Calculated properties

Calculations on the PSbSr₃ (010) surface in Pnma (terminated by half a layer of SrSb over Sr) with r2SCAN+rVV10 yield a surface energy of 1.01 J/m2.